DFT-r2SCAN gives Y2Pd2In intermetallic in P4/mbm, no. 127 a net moment of 0.00 μB/atom.